DFT results

Formula & Case & Functional & Remark & Standard Gibbs free energy change at 25 °C [kJ mol⁻¹] \\
\hline
aqueous conversion of [Ge(H2O)4]²⁺ (distorted seesaw, singlet) to [Ge(H2O)5]²⁺ (square pyramidal, singlet) & mass-balanced with liquid-phase water & r²SCAN-D4/SMD//B3LYP-D4 with no outer waters & not checked against measurements & 7.6 \\
the aqueous conversion of [NbO(C2H3O2)(OH)2(H2O)] (distorted octahedral, singlet, ligand bound by 2 carboxyl O) to [NbO(C2H3O2)(OH)2] (square pyramidal, singlet, ligand bound by 2 carboxyl O) & balanced by liquid water; ligand, in any protonation state: acetate & ωB97M-V/SMD//B3LYP-D4 with no outer waters & not checked against measurements & 12.6 \\
aqueous conversion of [In(HS)(H2O)5]²⁺ (octahedral, singlet) to [In(HS)(H2O)6]²⁺ (pentagonal bipyramidal, singlet) & balanced by liquid water; ligand, in any protonation state: sulfide & ωB97M-V/SMD//B3LYP-D4 with 12 explicit outer waters and a learned potential's vibrations & not checked against measurements; unsure by about 10 kJ/mol & 23.0 \\
the aqueous conversion of [Fe(CN)3(H2O)3] (octahedral, doublet, ligand bound by 3 C) to [Fe(CN)3(H2O)3] (octahedral, sextet, ligand bound by 3 C) & ligand, in any protonation state: cyanide & PBE0-D3(BJ)/SMD//B3LYP-D4 with no outer waters & not checked against measurements & 13.4 \\